MgO, complex of a N-for-O substitution and a Na-for-Mg substitution, charge +1, spin 1/2, about Cs symmetry, nucleus: Mg with 5 O at 1.93 to 2.15 Å and 1 N at 1.97 Å, 1.97 Å from the atom with the most spin; r²SCAN on HSE06 geometries (remark: this charge is never the stable one; the isotropic part lacks core polarization); A<sub>iso</sub>(²⁵Mg): 2.50 MHz; ²⁵Mg axial hyperfine parameter b (A∥ = a + 2b): -0.27 MHz
dissociation of adsorbed SiH<sub>2</sub>F<sub>2</sub> into adsorbed SiH<sub>2</sub>F and F on Ni/Si-terminated NiSi(010) (b < a < c setting); rev-vdW-DF2; breaking F-Si bond distance at the TS: 2.26 Å; TS imaginary mode frequency with a frozen slab (absolute value): 182 cm^-1; net QTAIM charge on the adsorbate in the transition state: -0.51 e; zero-point vibrational energy correction to the forward reaction barrier: -0.06 eV
rhombohedral LaAlO3 (R-3c), Hf on Al's site next to a vacancy of O, in its lowest form at each charge; DD-r²SCAN (remark: rough, as the host's stress is far from linear; not checked against measurements); pressure coefficient of the energy separation from the VBM up to the (+1/0) level: 1 meV/GPa; rate of change with pressure of E<sub>C</sub> − E<sub>T</sub> for the (+1/0) level: -9 meV/GPa
W (Pm-3n), substitutional Sb dopant, the lowest of the inequivalent sites; PBEsol on r²SCAN geometries (remark: not checked against measurements); Sb defect formation energy (reference: elemental bulk Sb): 1.72 eV
c-BN, complex of a Be-for-B substitution and a Be-for-B substitution, charge -1, spin 1/2, about C2v symmetry, nucleus: B with 4 N at 1.53 to 1.57 Å, 2.95 Å from the atom with the most spin, mean of 4 alike; HSE (remark: in a test radical the isotropic part was over 25% off the all-electron value); smallest-magnitude principal value of the ¹¹B hyperfine tensor: -4.22 MHz; intermediate-magnitude principal value of the ¹¹B hyperfine tensor: -5.52 MHz; boron-11 HFC principal value (largest in magnitude): -6.40 MHz; core-polarization contribution to the ¹¹B isotropic hyperfine coupling constant: 0.52 MHz
amorphous indium-zinc oxide (2:1 In:Zn), O atom (bonded to 2 In and 2 Zn; 3.50 Å from the defect) at an O vacancy (charge +2; the missing O was bonded to 2 In and 1 Zn; nearest metals In at 2.4 Å, Zn at 2.6 Å, In at 2.8 Å, In at 3.0 Å and In at 3.1 Å); r²SCAN (remark: such values missed their lab check; a learned potential made the glass); ¹⁷O C_Q: 2.25 MHz; quadrupolar asymmetry parameter η<sub>Q</sub>: 0.16
amorphous 1:3:2 indium-gallium-zinc oxide, O atom (bonded to 2 Ga and 1 Zn at 1.83 to 2.03 Å), defect-free, quenched sample 6; HSE06 on r²SCAN geometries (remark: such values missed their lab check; a learned potential made the glass); ¹⁷O C_Q: 5.62 MHz
am-In<sub>2</sub>O<sub>3</sub>, O atom (bonded to 4 In; 3.71 Å from the defect) at an O vacancy with one H 2.1 Å away (charge -1; as H on metal; the missing O was bonded to 3 In; the metals nearest to the vacant site are In at 1.6 Å, In at 1.8 Å, In at 2.1 Å, In at 3.6 Å and In at 3.8 Å); HSE06 on r²SCAN geometries (remark: such values missed their lab check; a learned potential made the glass; it may ionize in a larger cell; metals trap two of the electrons, and in HSE06 such forms are almost never as stable as charge +1; the sign means little, as η is near 1); ¹⁷O C_Q: -3.20 MHz